Formula & Symmetry & System & Theory & Remark & Result \\
\hline
YCaRbTe3 & Cmcm & - & revTPSS & doubtful: it includes the strain energy of another functional's geometry & ΔH_f -1.38 eV atom⁻¹ \\
VMoSe4 & P-6m2 & - & rev-vdW-DF2 & - & ΔH_f -0.70 eV atom⁻¹ \\
tungsten disulfide & - & sheet, two monolayers stacked with a 180° twist, sulfur above tungsten & PBE+D3(BJ) & - & E_vac − E_VBM 5.27 eV \\
WSeTe & - & sheet, bilayer, 180° twist, Se above a hollow site & rev-vdW-DF2 & - & calculated energy band gap 0.87 eV \\